Simulation summary

Task: estimate the DD-RSH-CAM result for the Si<sub>i</sub> defect in hexagonal cadmium sulphide.
Answer: nearest-neighbour Si–S distance, charge state +2 2.35 angstrom and nearest-neighbour Si–S distance, charge state 0 2.23 angstrom